Calculations on YGaSn in I4_1md with r²SCAN yield an interband ε2 (3 eV) of 16 and an interband ε2 (5 eV) of 8.4.